Computed values

Calculations on the gas-phase dissociative electron attachment e⁻ + Hf(tBu)(OMe)3 → Hf(tBu)(OMe)2⁻ + OCH3 with PBE0-D3(BJ)//ωB97X-D3(BJ) (remark: not checked against measurements) yield a 0 K thermochemical limit for the reaction of 4.89 eV.